{"compound": "Ti5GaAl2", "space_group": "I4/mmm, tetragonal", "method": "r2SCAN", "B_0 [GPa]": 121}
{"compound": "NiIn2SnO6", "space_group": "R3, rhombohedral", "method": "HSE06", "theoretical band gap [eV]": 2.83}
{"compound": "HfIrGa", "space_group": "P-62m, hexagonal", "method": "r2SCAN", "volume [A^3/atom]": 16.6}
{"compound": "CsPHSe3", "space_group": "C2/m", "method": "r2SCAN+rVV10", "m_h at 6° to [100] [m_0]": 0.63, "hole effective mass along b [m_0]": 0.76, "m_h* (6° from c*) [m_0]": 3.2}
{"compound": "Fr2Rb3AtO6", "space_group": "C2/m, monoclinic", "method": "r2SCAN", "ΔE_hull [meV atom⁻¹]": 0.0, "density [g/cm3]": 6.30, "formation energy per atom including spin-orbit coupling [eV/atom]": -1.122}
{"compound": "YCd4O(BO3)3", "space_group": "Cm, monoclinic", "method": "r2SCAN with spin–orbit coupling", "valence-band spin splitting [meV]": 1, "k-linear spin-splitting coefficient of the valence band [eV Å]": 0.05, "SOC-induced conduction-band spin splitting [meV]": 0.00}
{"compound": "Rb2K3S3", "space_group": "I4/m, tetragonal", "method": "r2SCAN+rVV10", "hole effective mass in the ab plane [m_0]": 9.4, "effective hole mass along the crystallographic c axis [m_0]": 5.3}
{"compound": "Rb3Sc2PaS6", "space_group": "C2/m, monoclinic", "method": "r2SCAN+rVV10", "bare plasma frequency ω_pl [eV]": 1.22, "rms band velocity at the Fermi level [×10⁵ m/s]": 1.75, "product of resistivity and mean free path [×10⁻¹⁶ Ω m²]": 63.3, "minimum unscreened plasma frequency [eV]": 0.48, "maximum plasma frequency [eV]": 1.45, "resistivity × MFP along the best axis [×10⁻¹⁶ Ω m²]": 45.6}